Computed values

Q: What does harmonic transition-state theory on RPBE//rev-vdW-DF2 give for the reaction Ru(acac)* → Ru* + acac* on Ru(0001) (acac: acetylacetonate)?
A: The lg(k_fwd/s⁻¹) at 200 °C is -2.6, the lg(k_fwd/s⁻¹) at 300 °C is -0.1, the lg(k_fwd/s⁻¹) at 400 °C is 1.7 and the log10 of the reverse rate coefficient in s⁻¹ per surface site at 300 °C, for unit coverages of the reacting species is 7.8.

Task: estimate the ωB97X-D3(BJ) result for gaseous Ga(NEtMe)3⁺ (doublet, cation of: tris(ethylmethylamido)gallium).
Answer: Ga Hirshfeld charge 0.59 e, least positive Hirshfeld charge on one ethylmethylamido ligand -0.05 e, most positive Hirshfeld charge on one ethylmethylamido ligand 0.47 e, Hirshfeld spin density on Ga 0.02, lowest Hirshfeld spin population on one ethylmethylamido ligand 0.01 and highest Hirshfeld spin population on one ethylmethylamido ligand 0.95

Q: What does r2SCAN give for filled Re3B-type V₃PN (r2SCAN structure, axes a < c < b)?
A: The specific Sharvin conductance, (111) plane is 0.706 ×10¹⁵ S/m².

Q: What does HSE06+rVV10 on r2SCAN+rVV10 geometries give for one hafnium atom on an unsupported InSe monolayer with one selenium vacancy on the upper side (remark: not checked against measurements; may not be converged; the atom pulls one of the sheet's from its place; a trap on the path costs more to leave; the highest hop lies on one face, not in the crossing)?
A: The through-sheet diffusion barrier from above, starting at the landing site is 0.48 eV and the penetration barrier from below, relative to the landing site is 0.75 eV.

Q: What does r2SCAN give for an O atom (bonded to 1 In, 1 Ga and 1 Zn at 1.81 to 2.17 Å) (the lower in coupling of 2 such) in amorphous In-Ga-Zn-O (In:Ga:Zn = 3:1:2) (defect-free, quenched sample 7) (remark: such values missed their lab check; a learned potential made the glass)?
A: The ¹⁷O quadrupole coupling C_Q (eQV_zz/h) is 4.40 MHz and the quadrupolar asymmetry is 0.59.

Task: estimate the r2SCAN+rVV10 result for the reaction [C6H5N]H* + HfCp(NMe2)3 → [C6H5N]Hf(C5H5)(NMe2)2* + HNMe2 (HfCp(NMe2)3 = (cyclopentadienyl)tris(dimethylamido)hafnium) at a full inhibitor layer of aniline (bound by aniline + OH* → C6H6N* + H2O; 4.2 per nm²), less one molecule per cell, on amorphous HfO2 with 6.7 OH per nm² (1.19 nm² cell) (remark: an unconfirmed saddle; one patch of a glass that a learned potential made).
Answer: shorter of the two reacting H-N distances at the TS 1.04 Å, max of the two reacting H-N distances at the TS 1.91 Å, shorter of the two reacting Hf-N distances at the TS 2.32 Å and max of the two reacting Hf-N distances at the TS 3.15 Å

Q: What does r2SCAN+rVV10 give for ZrO₂, tetragonal, S.G. P42/nmc, cation sites 3.12% Zn and 3.12% W (stress-free, one quasi-random Zr30ZnWO64 cell)?
A: The ECN of O is 3.1 and the average bond length of O is 2.125 Å.

Task: estimate the r2SCAN+rVV10 result for the (101̄0) surface of wurtzite ZnO with 0.7 HF per nm² adsorbed on the bare surface (1.34 nm² cell).
Answer: VBM position of the slab on the absolute vacuum scale -5.97 eV and lowest empty electronic level of the slab, measured from vacuum -4.69 eV

Q: What does r2SCAN+rVV10 give for the etch step (*O)Si(CH3)3 + HF(g) → *OH + SiF(CH3)3(g) (HF breaking the last Si-O back bond) on α-cristobalite SiO₂ cut along the (101) plane and hydroxylated to 4.9 Q³ Si–OH groups per nm² (1.63 nm² cell) (remark: charges from the smooth valence density)?
A: The atoms-in-molecules charge on the reacting oxygen atom in the transition structure is -1.57 e, the atoms-in-molecules charge on the reacting silicon atom in the transition structure is 2.87 e, the atoms-in-molecules charge on the reacting fluorine atom in the transition structure is -0.83 e and the atoms-in-molecules charge on the reacting hydrogen atom in the transition structure is 0.73 e.

Q: What does r2SCAN ΔSCF on r2SCAN+rVV10 geometries give for a surface O atom (bonded to Zn, and to Ta of the adsorbate; 0.3 Å below the adsorbate-free surface's top heavy atom) beside reacted Ta(NMe2)5 (split into C8H24N4Ta (on Ga and O) and C2H6N (on Ga)) on bare amorphous InGaZnO4 (coverage 0.86 per nm²) (remark: its lab check passed, but had no case like this; one small patch, and a learned potential made the glass; other products may be lower)?
A: The O 1s BE (vs. E_vac of the adsorbate-free surface, one-point calibration to experiment) is 535.66 eV, the O 1s chemical shift referenced to the substrate's own O 1s line is -0.38 eV, the initial-state term of ΔEB(O 1s) relative to the substrate line is -0.21 eV and the final-state (screening) contribution to the O 1s binding energy shift from the substrate line is -0.17 eV.

Q: What does r2SCAN with HSE06 band edges give for Si-site Ti (TiSi) in zinc blende SiC (remark: this method missed its lab check)?
A: The only stable charge state q is 0.00 e.

Q: What does PBEsol on r2SCAN+rVV10 geometries give for a free-standing (100) slab of monoclinic (P21/c) ZrO₂ with 6 cation layers (with 1 × (3 O replaced by 2 N) on each face per 28 Å² cell) (remark: not checked against measurements)?
A: The surface energy (mean of both faces, relative to the crystal and free NH3 and H2O at 0 K) is 4.15 J/m^2, the excess energy over the bulk monoclinic (P21/c) polymorph and free NH₃ and H₂O molecules at 0 K is 1196.5 meV per cation, the ΔE_rxn for the bare film reacting with NH₃ to release H₂O, per 3 O exchanged for 2 N (negative = exothermic) is 4.419 eV and the magnitude of the vacuum potential step across the slab is 0.00 eV.

Q: What does transition-state theory on r2SCAN+rVV10 give for the reaction Hf(NMe2)4 → C8H23HfN4* + H* (by C-H scission; Hf(NMe2)4 = tetrakis(dimethylamido)hafnium) at a full inhibitor layer of aniline (bound by aniline → C6H6N* + ½ H2; 2.0 per nm²), less one molecule per cell, on bare Co(0001) surface (1.47 nm² cell, gas at 10 Pa) (remark: not checked against measurements; with estimated vibrations)?
A: The log10 of the frequency factor for reaction of the adsorbed molecule in s⁻¹ at 250 °C is 9.9 and the log10 k_fwd (k_fwd in s⁻¹, adsorbed reactant) at 250 °C is 3.6.

Q: What does ωB97M-V//ωB97X-D3(BJ) give for the gas-phase dissociative ionization e⁻ + SiH3(iPr) → SiH2(iPr)⁺ + H + 2 e⁻ (remark: not checked against measurements)?
A: The thermochemical reaction threshold ΔE(0 K) is 10.77 eV.

Q: What does DD-PBE0 on HSE06 geometries give for Si on the Hf site (SiHf) in zircon-type HfSiO₄ (charge +1, spin 1/2, about C1 symmetry, nucleus: O with 2 Si at 1.69 to 1.79 Å and 1 Hf at 2.52 Å, 2.64 Å from the atom with the most spin) (remark: a lower, rearranged state exists)?
A: The ¹⁷O isotropic hyperfine coupling constant is -8.97 MHz, the anisotropic ¹⁷O hyperfine coupling constant b (A∥ = a + 2b) is -4.54 MHz, the ¹⁷O quadrupolar coupling constant CQ is -6.39 MHz and the local spin population from Voronoi analysis is 0.024 electrons.

Task: estimate the optB88-vdW//rev-vdW-DF2 result for the reaction Rh(acac)* → Rh(CH3C(O)CHC(CH2)O)* + H* on Rh(111) (acac: acetylacetonate) (remark: this method puts whole depositions too far uphill).
Answer: ΔEr (each adsorbed species calculated separately) -0.42 eV